When lead-doped HfO2, monoclinic P21/c polymorph, 6.25% cation-site substitution, 3.12% of O sites vacant as compensation (unstressed, disorder represented by a single Hf30Pb2O62 quasirandom cell) is calculated with r2SCAN (remark: not checked against measurements), the mean optical permittivity is 4.69.